Simulation summary

We ran PBEsol on LiAgCl2 (space group P4/mmm, No. 123) and found that its mass density is 4.045 g/cm^3, its average nearest-neighbor distance is 2.670 Å, its lattice parameter a is 3.777 Å, its lattice constant c is 5.345 Å and its mean Li-site bond distance (CN = 6) is 2.671 Å.

When ordered Hf0.25Zr0.75Se2 (space group Pmmm, No. 47) is calculated with PBE, the mass density is 6.347 g/cm^3, the average nearest-neighbor distance is 2.789 Å, the lattice parameter a is 4.938 Å, the b lattice parameter is 6.653 Å, the lattice constant c is 8.631 Å and the mean Se-site bond distance (CN = 4) is 2.855 Å.

When MoAg (space group Cmmm) (+2% biaxial strain in the (100) plane) is calculated with PBE, the mass density is 10.22 g/cm^3, the average nearest-neighbor distance is 2.656 Å and the perpendicular strain ε⊥ along the (100) normal is -3.212 %.

When Ca4Nb2O9 (space group P-3m1, No. 164) is calculated with r2SCAN, the mass density is 3.844 g/cm^3, the average nearest-neighbor distance is 2.078 Å, the lattice parameter a is 5.660 Å, the lattice constant c is 7.633 Å and the mean radius of the first coordination shell around the calcium site is 2.668 Å.